DFT results

formula & symmetry & system & functional & remark & result \\
\hline
NaCa$_{3}$Mn$_{6}$O$_{16}$ & Cm, No. 8 & - & r²SCAN & the magnetic order is undecided & maximum local magnetic moment 2.51 Bohr magnetons; saturation magnetization 0.43 T; absolute spin polarisation at the Fermi level 100 %; min(E$_{non}$-FM) − E$_{FM}$ -3 meV per magnetic atom \\
Y2ON & R-3m & - & r²SCAN & - & D$_{calc}$ 6.08 g/cm^3; formation energy with respect to competing phases 27 meV/atom; cohesive energy 6.56 eV per atom; D(E$_{F}$) 0.25 per eV per atom \\
α-quartz BeF2 & P3121 & (01-12) surface & r2SCAN+rVV10 & - & surface energy σ 0.9 J/m^2 \\
Re$_{5}$Al$_{8}$ & I4/m, No. 87 & - & r²SCAN & - & E$_{f}$ -0.1 eV per atom \\
LuIr4B4 & P42/n & - & r²SCAN & - & E$_{f}$ -0.6 eV per atom \\
BiMg$_{2}$ScO$_{6}$ & R3, No. 146 & - & HSE06 & - & E$_{f}$ -2.3 eV per atom \\
RaZn$_{3}$O$_{4}$ & P2/c, No. 13 & - & r2SCAN+rVV10 & - & bulk modulus B 85 GPa \\
CoVO$_{3}$ & P$\bar{1}$, No. 2 & - & r2SCAN+U & - & average volume per atom 10 A^3/atom \\
HoNi4In (10-10) surface & P63mc & - & RPBE & - & DFT-RPBE adsorption energy E$_{ads}$ of N -0.20 eV \\
TlGa$_{11}$As$_{12}$ & P3m1, No. 156 & - & r²SCAN & - & E$_{f}$ -0.4 eV per atom \\
NiIn$_{14}$Ge$_{6}$S$_{28}$ & P$\bar{1}$, No. 2 & (010) slab & r²SCAN & - & surface energy σ 0.3 J/m^2 \\
Cs$_{4}$Ag$_{21}$Cd$_{12}$ & P$\bar{3}$, No. 147 & - & r2SCAN+rVV10 & - & Wulff area fraction of the main facet family 75 %; elongation of the equilibrium crystal shape 1 \\
Ni$_{5}$Al$_{6}$ & Immm, No. 71 & - & r²SCAN & - & mean E$_{vac}$ for a set of vacancies 1.13 eV \\
TaMnCu6 & Fm-3m & - & r²SCAN & - & bulk modulus B 149 GPa \\
TmMoO4Br & C2/m & - & HSE06 & 4f levels left out & calculated bandgap energy 2.5 eV \\
lanthanum monosilicide & Cmcm, No. 63 & - & r²SCAN & - & G-modulus 45 GPa; Young's modulus E 112 GPa \\
Ba2HfOsO6 & Fm-3m & - & PBEsol & - & maximum local magnetic moment 0.91 Bohr magnetons; saturation magnetization 0.17 T; absolute spin polarisation at the Fermi level 87 %; min(E$_{non}$-FM) − E$_{FM}$ 20 meV per magnetic atom \\
Cs2SiI6 & Fm-3m & (110) surface & r²SCAN & - & surface energy σ 0.1 J/m^2 \\
TaMo3N6 & P63/mcm & - & r²SCAN & - & G-modulus 178 GPa; Young's modulus E 434 GPa \\
Cs$_{4}$MgIn$_{2}$As$_{4}$ & Pccm, No. 49 & - & r²SCAN & - & bulk modulus B 14 GPa \\
Cu$_{7}$Zr$_{16}$N$_{16}$Se$_{12}$ & Pm, No. 6 & - & r²SCAN & - & E$_{f}$ -1.5 eV per atom \\
Mg$_{4}$Zn$_{4}$P$_{12}$ON$_{24}$ & P$\bar{4}$3m, No. 215 & - & HSE06 & - & calculated minimum direct energy gap 3.96 eV \\
Mg$_{3}$Cu$_{2}$ & C2/m, No. 12 & - & LDA & - & E$_{f}$ 0.0 eV per atom \\
CuBe & Pm$\bar{3}$m, No. 221 & - & r²SCAN & - & bulk modulus B 156 GPa \\